Task: estimate the r2SCAN result for Si substituting for N (next to 1 In, 2 Sc and 3 Y) in Y2ScInN4 in I-4m2 (1 in 16) (remark: doubtful: the moment doesn't fit the electron count, so bands are partly filled on this k-mesh).
Answer: net spin moment of the cell 0.556 μB and largest spin moment on one atom 0.096 μB

Q: What does optB88-vdW give for HfZrN2I2 in R3m?
A: The hole mass (harmonic mean over directions) is 0.638 m_e.

Q: What does r²SCAN+D3(BJ) give for a P substitutional on Te (site 3 of 3) in Ga4Te3Se in P-3m1 (1/18 substitution)?
A: The substitution energy is 0.80 eV.

Q: What does PBE give for the (100) facet of Ir3Rh in I4/mmm (t_film = 5.7 Å)?
A: The work function is 5.30 eV.

Task: estimate the LDA result for MnVC2 in P-6m2.
Answer: density of states within about 0.2 eV of the Fermi level 0.336 states/eV per atom

Task: estimate the PBE result for the (010) facet of YAlGe in Cmcm (t_film = 5.2 Å) (remark: doubtful: it includes the strain energy of another functional's geometry).
Answer: surface energy 1.19 J/m²

Q: What does PBE give for the (110) facet of TiVSi4 in F222 (t_film = 8.1 Å)?
A: The density of states within about 0.2 eV of the Fermi level is 0.667 states/eV per atom.

Task: estimate the PBEsol result for the (110) facet of Ni (t_film = 9.8 Å).
Answer: density of states at the Fermi level 1.714 states/eV per atom, spin polarisation near the Fermi level -81.90 % and largest spin moment on one atom 0.778 μB